Computed values

| Formula | Symmetry | Case | Method | Result |
|---|---|---|---|---|
| ordered Hf₀.₇₅Zr₀.₂₅O₂ | I-42m, #121 | uniaxially strained by -2% along [001] | MACE-MPA-0 (machine-learned potential) | energy difference ΔE with respect to the unstrained lattice 3.958 meV/atom; longitudinal stress in uniaxial tension (+) or compression (−) -5.761 GPa |
| Ga₃AlSbPAs₂ | Pm, #6 | +1.5% biaxial strain parallel to (001) | PET-MAD-S 1.6+D3(BJ) (machine-learned potential) | energy difference ΔE with respect to the unstrained lattice 4.536 meV/atom; avg. in-plane stress (+ = tension) 2.059 GPa |